DFT results

Formula & Space group & Case & Method & Remark & Result \\
\hline
O-precovered Ru(0001) (θ = 0.25 ML, hcp hollows, 2×2 structure) & - & reaction Hf(NMe2)4 → C8H23HfN4* + H* (by C-H scission, on the surface's metal atoms; Hf(NMe2)4 = tetrakis(dimethylamido)hafnium), 1.01 nm² cell & optB88-vdW//r2SCAN+rVV10 & not checked against measurements & reaction energy (from the separated reactants to the adsorbed products) -2.19 eV \\
TiAl3-type TaPd3 & - & r2SCAN structure & r2SCAN+SOC & - & product ρλ of resistivity and mean free path (constant mean free path, along a) 14.0 ×10⁻¹⁶ Ω m²; product ρλ of resistivity and mean free path (constant mean free path, along c) 18.8 ×10⁻¹⁶ Ω m²; product ρλ of resistivity and mean free path (constant mean free path, from the conductivity's mean over directions) 15.3 ×10⁻¹⁶ Ω m² \\
InGaZnO4 & P2/m & W_In-V_Zn complex, Ga and Zn ordered in rows, charge +2, spin 1/2, on the In site with 6 O at a mean 2.19 Å, about C1 symmetry, nucleus: Zn with 4 O at 1.97 to 2.00 Å, 2.0 Å from the atom with the most spin & DD-PBE0 on HSE06 geometries & not fully relaxed; the isotropic part lacks core polarization & isotropic ⁶⁷Zn hyperfine coupling a -15.7 MHz; axial ⁶⁷Zn hyperfine coupling b (A∥ = a + 2b) -0.95 MHz \\
NiAl & Pm-3m & step (edge ∥ [010]) on the (100) surface (Al termination), unreconstructed, one layer high, from the vicinal (401) surface with terraces 11.4 Å wide, second lowest-energy edge termination in PBEsol at midway chemical potentials, whose least coordinated atom is Al with 6 neighbours, with 0.5 more Al atoms per period than the crystal and its terraces would have & r2SCAN+rVV10 on rescaled PBEsol geometries & such dipoles came out smaller than the few measured ones & step dipole moment per period (positive if it lowers the work function) -0.119 D \\
β-Si3N4 & P6_3/m & C_N-V_N complex, in its lowest form at each charge & r²SCAN & not checked against measurements & lowest principal value of the elastic dipole (positive if it expands the crystal) (charge +2, Fermi level at the valence band top) 5.3 eV; middle principal value of the elastic dipole (positive if it expands the crystal) (charge +2, Fermi level at the valence band top) 14.2 eV; highest principal value of the elastic dipole (positive if it expands the crystal) (charge +2, Fermi level at the valence band top) 22.2 eV \\
atomic F adsorbed on amorphous HfO2 with 6.7 F per nm² & - & coverage 0.84 per nm² & RPBE-D3//r2SCAN+rVV10 & not checked against measurements; one small patch, and a learned potential made the glass; the surface is metastable, as it has a lower form & adsorption energy (negative if bound) -2.67 eV; adsorption energy (against half a free F2 molecule) -1.69 eV \\
clean (001) face of TiSi2 in the C54 structure & - & C atom (bonded to H and 2 C) of intact adsorbed pyrrole, coverage 0.64 per nm² & r2SCAN+rVV10 & the thin slab distorts; the surface is metastable, as it has a lower form & bond length C-H 1.08 Å; shortest bond length C-C 1.34 Å; longest bond length C-C 1.49 Å; height above the adsorbate-free surface's top heavy atom 2.9 Å \\
O3/Cu(111), clean surface & - & coverage 1.14 per nm², reacted: split into O2 (on Cu) and O (on Cu), 1 O-O bond opened & rev-vdW-DF2 & the same calculation in r2SCAN+rVV10 missed its lab check; other products may be lower & reactive adsorption energy from the gas (negative if exothermic) -4.00 eV \\
Si2ON2 & Cmc2_1 & Mo_i center, in the growth that favours it most, with chemical potentials relative to the elements of 0 eV for Mo & r2SCAN with HSE06 band edges & a lower state may be missing; not checked against measurements & formation energy with Fermi level at valence band top (charge +1) 2.44 eV; formation energy with Fermi level at valence band top (charge 0) 6.43 eV; formation energy with Fermi level at valence band top (charge -1) 10.68 eV; formation energy with Fermi level at valence band top (charge -2) 16.25 eV; formation energy with Fermi level in mid gap 5.74 eV \\
SiO2(101) (α-cristobalite, single SiOH: 4.9 nm⁻²) & - & C atom (bonded to 2 H and 2 C; one of 2 alike) of intact adsorbed Mg(EtCp)2, coverage 0.61 per nm² & HSE06 ΔSCF on r2SCAN+rVV10 geometries & not checked against measurements & core-level C 1s binding-energy shift (relative to C bonded to 2 H and 2 C in gaseous Mg(EtCp)2) -0.90 eV \\
the gas-phase dissociative electron attachment e⁻ + Hf(SiMe3)(OMe)3 → Hf(OMe)3⁻ + SiMe3 & - & - & PBE0-D3(BJ)//ωB97X-D3(BJ) & not checked against measurements & thermochemical threshold energy at 0 K 2.43 eV \\
gaseous PH2(NMe2) & - & name: (dimethylamino)phosphine & ωB97M-V//ωB97X-D3(BJ) & - & change in the cation's energy on relaxing from the neutral's geometry -0.88 eV \\
otherwise H-terminated GaN(0001)-(2×2) with N adatoms & - & reaction NH2* + H* → NH3(g) (recombinative desorption) at an adatom and the nearest rest atom (N-H and Ga-NH2), 1.05 nm² cell & rev-vdW-DF2//r2SCAN+rVV10 & not checked against measurements & reaction energy (to the separated products) 2.92 eV; reaction energy (to the adsorbed products, before desorption) 1.50 eV; desorption energy of the gaseous product 1.42 eV \\
inward diffusion of O at the Ir(111) surface & - & the most weakly bound atom of an adsorbed layer of 5.2 O atoms/nm² (3 per cell), with the others left on the surface, from its most stable site on the surface to that up to 2.15 Å deep & rev-vdW-DF2 + harmonic transition-state theory & not checked against measurements; rough, as the saddle is mainly a motion of other atoms & log10 of the rate constant in s⁻¹ (200 °C) -20.7; log10 of the rate constant in s⁻¹ (300 °C) -14.9; log10 of the rate constant in s⁻¹ (400 °C) -10.8 \\
gaseous SiH3(NC4H8) & - & name: (pyrrolidino)silane & ωB97M-V without VV10//ωB97X-D3(BJ) & - & dipole moment 1.26 D \\
WCl6 on fluorinated alpha-Al2O3(0001) with 15.3 bridge-bonded F per nm² & - & coverage 0.73 per nm², intact & rev-vdW-DF2//r2SCAN+rVV10 & not checked against measurements & adsorption energy (negative if bound) -0.31 eV \\
TaN & P-6m2 & He_i center, most stable site, He next to 3 N and 6 Ta & r²SCAN & - & vibrational energy ħω of He in the fixed host (lowest of three modes) 77 meV; vibrational energy ħω of He in the fixed host (middle of three modes) 129 meV; vibrational energy ħω of He in the fixed host (highest of three modes) 129 meV \\
Si cluster model SiH2(SiH3)-H undergoing Si-H oxidation by H2O2 in water & - & 3 further explicit waters, etchant at 1 mol/L, one-step oxidation & LC-ωPBE-D3(BJ)/SMD//B3LYP-D4 & this method missed its lab check & Gibbs energy of the reactant complex relative to the separated reactants (25 °C) 29.5 kJ/mol; Gibbs energy of the transition state relative to the separated reactants (Si-O forms, H-O forms, Si-H breaks and O-O breaks, 25 °C) 164.0 kJ/mol; Gibbs energy of the product complex relative to the separated reactants (25 °C) -391.0 kJ/mol \\
single gas-phase pair of neutral Ru and Bi atoms & - & lowest electronic state found, relative to the separate atoms & scalar-relativistic r2SCAN & not checked against measurements; lacks spin-orbit coupling, which matters here & interaction energy (2 Å apart) 1.381 eV; interaction energy (2.2 Å apart) -1.125 eV; interaction energy (2.4 Å apart) -1.871 eV \\
clean Si(111)-2×2 with adatoms & - & band of the bend of SiH bonded to four Si (2 modes per cell) at the reacting site after the step Si2H6(g) → Si2H5* + H* (at an adatom and the nearest rest atom (bare Si and bare Si)), 1.5 nm² cell & rev-vdW-DF2 & not checked against measurements; the product may have lower forms & infrared intensity (per cell, field normal to the surface) 0.0 km/mol \\
reactant complex of the gas-phase protolysis Pt(CH3)2(cod) + HCOOH → Pt(HCOO)(CH3)(cod) + CH4 & - & singlet; cod: 1,5-cyclooctadiene & ωB97X-D3(BJ) & - & H-C distance (bond that the reaction forms) 2.60 Å; H-C Mayer bond order (bond that the reaction forms) 0.00 \\
gaseous NiF(OH) & - & name: fluoro(hydroxo)nickel & binary-encounter-Bethe (BEB) theory on Hartree-Fock orbitals with an ωB97M-V threshold & not checked against measurements; Hartree-Fock's electronic state may differ from DFT's & total electron-impact ionization cross section at 12 eV 0.0492 Å²; total electron-impact ionization cross section at 15 eV 0.320 Å²; total electron-impact ionization cross section at 20 eV 1.18 Å²; total electron-impact ionization cross section at 30 eV 2.80 Å²; total electron-impact ionization cross section at 50 eV 4.51 Å²; total electron-impact ionization cross section at 70 eV 5.24 Å² \\
amorphous InGaZnO_x (In/Ga/Zn molar ratio 1/1/2) & - & O atom (bonded to 2 In and 2 Zn; 3.39 Å from the defect) at interstitial H (charge +1; as a hydroxyl; nearest metals Zn at 2.5 Å, Zn at 2.6 Å, Zn at 2.6 Å, Zn at 2.9 Å and Zn at 3.0 Å) & HSE06 on r2SCAN geometries & such values missed their lab check; a learned potential made the glass; includes a lasting rearrangement of the glass & quadrupole coupling C_Q of ¹⁷O -1.57 MHz \\
vacant O site with NH introduced, near the interface of amorphous Al2O3 on amorphous InGa3Zn2O8 & - & 0.3 Å into the amorphous InGa3Zn2O8 from interface 1 & HISS & one site in one model; includes a wider rearrangement of the stack; a lower structure may be missing; not checked against measurements & passivation reaction energy (negative if exothermic) exchanging atoms with N2 molecules and H2 molecules (Fermi level at mid-gap of amorphous InGa3Zn2O8) 2.18 eV; passivation reaction energy (negative if exothermic) from NH3, releasing H2 (Fermi level at mid-gap of amorphous InGa3Zn2O8) 3.41 eV \\
an isolated pair of neutral Ti and Os atoms & - & lowest electronic state found, head-on collision, by centre-of-mass energy & scalar-relativistic MP2 & not checked against measurements & distance of closest approach (at 300 eV) 0.838 Å; distance of closest approach (at 1000 eV) 0.628 Å; distance of closest approach (at 3000 eV) 0.4495 Å \\
Si4O5N2/Si(001) stack & - & Si atom (bonded to 2 N at 1.63 to 1.76 Å and 2 O at 1.67 to 1.68 Å; 1.6 Å from the defect's centre; 2.8 Å into the amorphous Si4O5N2 from the interface) at an N dangling bond (backed by two Si) (charge -1; 3.8 Å into the amorphous Si4O5N2 from the interface) in a stack & r2SCAN ΔSCF on HSE06 geometries & atoms' shifts narrowly missed their lab check; one small model of the interface; the frozen core made Si's shifts 12% too large in test molecules; includes this model's interface dipole & core-level Si 2p binding-energy shift (relative to the mean line inside the Si without the defect) 1.46 eV \\
additional molybdenum atom in an amorphous Si-rich SiN:H matrix with 13 atomic percent hydrogen & - & Fermi level at mid-gap & r²SCAN & not checked against measurements; the glass is a bond-switching model; no lower charge was tried & most stable charge state 0.00 e \\
bare Pt(111) slab & - & reaction EtOH → C2H5O* + H* (by C-H scission; EtOH = ethanol), 1.07 nm² cell, gas at 10 Pa & transition-state theory on r2SCAN+rVV10 & this method missed its lab check on sticking probabilities; its electronic state is in doubt & Arrhenius activation energy of the reaction from the adsorbed state (250 °C) 0.46 eV; log10 of the prefactor of the reaction from the adsorbed state in s⁻¹ (250 °C) 13.2; log10 of the rate constant of the reaction from the adsorbed state in s⁻¹ (250 °C) 8.8; log10 of the reverse rate constant in s⁻¹ (250 °C) 3.8; log10 of the reaction probability per collision (250 °C) -0.6 \\
amorphous In-Zn-O with In:Zn = 1:2 & - & O atom (bonded to 3 In and 1 Zn; 3.30 Å from the defect) at an O vacancy holding two H (charge +2; as one H on metal and a hydroxyl; the missing O was bonded to 2 In and 2 Zn; nearest metals Zn at 1.9 Å, In at 2.0 Å, In at 2.3 Å, Zn at 3.0 Å and Zn at 3.5 Å) & LAK on r2SCAN geometries & such values missed their lab check; a learned potential made the glass & quadrupole coupling C_Q of ¹⁷O 2.34 MHz \\
CuAl2 & I4/mcm & (110) surface, outer planes as cut: Al2/Al/Cu2/Al at depths of 0.0/1.4/2.1/2.9 Å, axes: 6.0 × 6.0 × 4.9 Å & r2SCAN+rVV10//rev-vdW-DF2 & not checked against measurements; in this method the crystal is unstable against its neighbouring phases & surface energy (at mid-range chemical potentials) 1.29 J/m2 \\
3C-SiC & F-43m & Rh_Si center, in its lowest form at each charge & DD-r2SCAN & not checked against measurements & isotropic principal value of the elastic dipole (positive if it expands the crystal) (charge +1, Fermi level at the valence band top) 6.2 eV \\
Sb substituting for Si at the Σ9 (221)[1-10] symmetric tilt grain boundary in fluorite CoSi2 & - & one solute atom per 1.27 nm² & RPBE & not checked against measurements & Rice-Wang change in the work of separation per solute atom (negative if embrittling) (solute at its most stable site on either fracture surface) -1.58 eV \\